Computed values

Y$_3$Cu$_5$Al$_6$ (Pmmn, No. 59) by r2SCAN -> density of electronic states at ε$_F$ 0.36 per eV per atom
BaAu6Ge3 (R3) by r2SCAN -> density of electronic states at ε$_F$ 0.44 per eV per atom
Ti2Zn3Ga3 (Pmmm) by r2SCAN -> density of electronic states at ε$_F$ 0.31 per eV per atom
CoIrAs$_6$ (C2/m, No. 12) by r2SCAN -> density of electronic states at ε$_F$ 0.002 per eV per atom
SrPb$_2$As$_2$ (R-3m, No. 166) by r²SCAN+rVV10 -> density of electronic states at ε$_F$ 0.003 per eV per atom
Co$_2$RhSe$_6$ (C2/m, No. 12) by r2SCAN -> density of electronic states at ε$_F$ 0.22 per eV per atom
LaAgIn2 (Cmcm) by r2SCAN -> density of electronic states at ε$_F$ 0.56 per eV per atom
La2Pt3Al5 (Ibam) by r2SCAN -> density of electronic states at ε$_F$ 0.50 per eV per atom
Y$_{10}$RuAl$_3$ (P6$_3$/mmc, No. 194) by r2SCAN -> density of electronic states at ε$_F$ 0.76 per eV per atom
Ta$_6$MnAl$_6$ (R-3m, No. 166) by r2SCAN -> density of electronic states at ε$_F$ 0.37 per eV per atom
YTi$_6$Ge$_4$ (R-3m, No. 166) by r2SCAN -> density of electronic states at ε$_F$ 0.66 per eV per atom
Ag$_6$Al$_5$ (Cm, No. 8) by r2SCAN -> density of electronic states at ε$_F$ 0.32 per eV per atom